First-principles data

(100)-oriented orthorhombic HgGeSe surface (Pmn21, orthorhombic), 11.6 Å thick by GGA-PBEsol -> E_vac − E_VBM 4.59 eV
P (phosphorus), nanosheet by HSE06 hybrid DFT -> E_vac − E_VBM 5.46 eV
GeAsSe, nanosheet by BEEF-vdW -> E_vac − E_VBM 4.95 eV
PtS2Cl2 (C2/m), sheet, 2 layers by rVV10 -> E_vac − E_VBM 7.02 eV